r²SCAN+rVV10 gives the reaction [I]* + Hf(NMe2)4 → NMe2* + [I]Hf(NMe2)3 (Hf(NMe2)4 = tetrakis(dimethylamido)hafnium) at a full inhibitor layer of iodoethane (bound by EtI → C2H5* + I*; 2.7 per nm²), less one molecule per cell, on Cu(111) (clean surface) (supercell area of 1.48 nm²) a transition-state Hf–I distance (reacting atoms) of 2.91 angstrom, a transition-state Hf–N distance (reacting atoms) of 3.60 angstrom and a transition-state N–Cu distance (reacting atoms) of 1.93 angstrom.

r²SCAN+rVV10 gives the reaction [I]* + HfCp(NMe2)3 → NMe2* + [I]Hf(C5H5)(NMe2)2 (HfCp(NMe2)3 = (cyclopentadienyl)tris(dimethylamido)hafnium) at a full inhibitor layer of iodoethane (bound by EtI → C2H4* + I* + ½ H2; 2.7 per nm²) on bare W(110) (1.48 nm² cell) a transition-state Hf–I distance (reacting atoms) of 3.18 angstrom, a transition-state Hf–N distance (reacting atoms) of 2.74 angstrom and a transition-state N–W distance (reacting atoms) of 2.28 angstrom.